| Compound | Functional | Second reactant's reacting Br–H bond length [Å] | Mayer bond order of the reacting Br-H bond in the second reactant | Hirshfeld charge at the Br center of the second reactant [e] |
|---|---|---|---|---|
| gas-phase reaction of Ru(C6H6) with HBr giving the oxidative-addition product RuH(C6H6)Br | ωB97X-D3(BJ) | 1.42 | 0.99 | -0.10 |